First-principles data

According to r2SCAN meta-GGA, PdAuAl4 (P4/mmm) has a bare intraband plasma frequency ħω_p of 7.96 eV, a lowest of the three principal unscreened plasma energies of 7.88 eV, a lowest plasmon energy ħω_pl of 2.57 eV, a width of the transparent region above the plasmon frequency of 0.00 eV, a −ε1/ε2 at 633 nm of 4.6 and an opaque-surface solar absorptance α_sol of 21 %. At the r2SCAN meta-GGA level, AgPtSr2 (Amm2, orthorhombic) shows a bare intraband plasma frequency ħω_p of 3.98 eV, a lowest of the three principal unscreened plasma energies of 3.17 eV, a lowest plasmon energy ħω_pl of 1.08 eV, a width of the transparent region above the plasmon frequency of 0.00 eV, a −ε1/ε2 at 633 nm of 0.27 and an opaque-surface solar absorptance α_sol of 51 %. According to r2SCAN meta-GGA, Ge2Ni2Sr (I4/mmm, tetragonal) has a bare intraband plasma frequency ħω_p of 5.18 eV, a lowest of the three principal unscreened plasma energies of 4.66 eV, a lowest plasmon energy ħω_pl of 14.49 eV, an opaque-surface solar absorptance α_sol of 45 %, a luminous transmittance T_lum for a 10 nm thin film of 36 % and a hyperbolic spectral bandwidth Δ(ħω) of 0.00 eV. At the r2SCAN meta-GGA level, NiSc2Zn (P4/mmm, tetragonal) shows a bare intraband plasma frequency ħω_p of 4.97 eV, a lowest of the three principal unscreened plasma energies of 4.40 eV, a lowest plasmon energy ħω_pl of 13.48 eV, an opaque-surface solar absorptance α_sol of 43 %, a luminous transmittance T_lum for a 10 nm thin film of 43 % and a hyperbolic spectral bandwidth Δ(ħω) of 0.00 eV. According to r2SCAN meta-GGA, CaZr2N3 (Immm) has a bare intraband plasma frequency ħω_p of 3.05 eV, a lowest of the three principal unscreened plasma energies of 2.41 eV, a lowest plasmon energy ħω_pl of 12.71 eV, an opaque-surface solar absorptance α_sol of 69 %, a luminous transmittance T_lum for a 10 nm thin film of 68 % and a hyperbolic spectral bandwidth Δ(ħω) of 0.00 eV. According to r²SCAN+rVV10, As5AuLa6 (C2/m, monoclinic) has a bare intraband plasma frequency ħω_p of 1.73 eV, a lowest of the three principal unscreened plasma energies of 1.58 eV, a lowest plasmon energy ħω_pl of 10.88 eV, an opaque-surface solar absorptance α_sol of 64 %, a luminous transmittance T_lum for a 10 nm thin film of 38 % and a hyperbolic spectral bandwidth Δ(ħω) of 0.00 eV. At the r2SCAN meta-GGA level, In8Pd3Sr3 (Immm, orthorhombic) shows a bare intraband plasma frequency ħω_p of 3.41 eV, a lowest of the three principal unscreened plasma energies of 3.06 eV, a lowest plasmon energy ħω_pl of 11.20 eV, a −ε1/ε2 at 633 nm of 0.18, an opaque-surface solar absorptance α_sol of 40 % and a luminous transmittance T_lum for a 10 nm thin film of 23 %. At the r2SCAN meta-GGA level, Ca2SnGe2 (P4/mbm) shows a bare intraband plasma frequency ħω_p of 4.13 eV, a lowest of the three principal unscreened plasma energies of 3.23 eV, a lowest plasmon energy ħω_pl of 13.54 eV, a −ε1/ε2 at 633 nm of 0.11, an opaque-surface solar absorptance α_sol of 44 % and a luminous transmittance T_lum for a 10 nm thin film of 22 %.